Computed values

TASK run on Si on Ga's site with added H near the interface of Al2O3 on cation-terminated In0.5Ga0.5As(001), depth 3.7 Å in In0.5Ga0.5As from interface 1, upper cation-terminated In0.5Ga0.5As(001)/Al2O3 interface (remark: one site in one model; one charge is only metastable; the same calculation in HSE06 missed its lab check) finished: thermodynamic charge transition level ε(+1/0) referenced to the In0.5Ga0.5As valence band maximum = -0.36 eV